Computed values

formula	system	theory	remark	quadrupole coupling C_Q of ¹¹⁵In [MHz]	field-gradient asymmetry η
amorphous In-Ga-Zn oxide (In:Ga:Zn = 10:1:1)	In atom (bonded to 6 O; 2.53 Å from the defect) at an O vacancy (charge +2; the missing O was bonded to 2 In and 1 Ga; nearest metals Ga at 1.3 Å, In at 2.4 Å, In at 2.5 Å, Zn at 2.9 Å and In at 3.3 Å)	r2SCAN	such values missed their lab check, which had only other elements; a learned potential made the glass; includes a lasting rearrangement of the glass	76	0.84